First-principles data

When c-[C(C(CH2)(CH3))CHCHC(CH3)(O)CHCH]* → c-[C(C(CH)(CH3))CHCHC(CH3)(O)CHCH]* + H* on Ru(10-11) is calculated with RPBE//rev-vdW-DF2 (remark: not checked against measurements), the reaction energy at infinite separation of the adsorbed species is 0.02 eV.

We ran RPBE//rev-vdW-DF2 on the reaction WOF4* + Zn* → WOF3* + ZnF* on W(110) (remark: this method puts whole depositions too far uphill) and found that its reaction energy at infinite separation of the adsorbed species is -0.59 eV.

When the decomposition of surface-bound BHOH to surface-bound BOH and hydrogen adatom on Mo(111) is calculated with r2SCAN+rVV10//rev-vdW-DF2 (remark: not checked against measurements), the reaction energy at infinite separation of the adsorbed species is -0.07 eV.

When the decomposition of surface-bound BF3 to surface-bound BF2 and fluorine adatom on Rh(211) is calculated with rev-vdW-DF2 (remark: not checked against measurements), the reaction energy at infinite separation of the adsorbed species is 0.27 eV.

When the reaction O-H* + SiMe3(NMe2) → O-SiMe3* + HNMe2 (SiMe3(NMe2) = (dimethylamino)trimethylsilane) on OH- and NH-terminated β-Si3N4(0001) (6.0 OH/nm², 6.0 NH/nm²) (1.50 nm² of surface per supercell) is calculated with ωB97M-V//r2SCAN+rVV10 (remark: not checked against measurements; the slab has a lower form), the final-state energy with products adsorbed, relative to reactants at infinite separation is -1.58 eV, the E(separated products) − E(separated reactants) is -1.05 eV and the energy of desorption of the volatile product is 0.53 eV.

When the reaction Me-amd* → CH3NC(CH3)NCH2* + H* on Ir(111) (Me-amd: N,N'-dimethylacetamidinate) is calculated with RPBE//rev-vdW-DF2 (remark: not checked against measurements), the reaction energy at infinite separation of the adsorbed species is -0.11 eV.

We ran RPBE//rev-vdW-DF2 on Ti(C2H5)I3(a) → Ti(C2H4)I3(a) + H(a) on the Al-terminated (110) face of Al3Ti (remark: this method puts whole depositions too far uphill) and found that its reaction energy at infinite separation of the adsorbed species is 0.52 eV.

We ran rev-vdW-DF2 on PH2(a) → PH(a) + H(a) on the Si-terminated (111) face of NiSi2 (remark: not checked against measurements) and found that its reaction energy at infinite separation of the adsorbed species is -0.15 eV.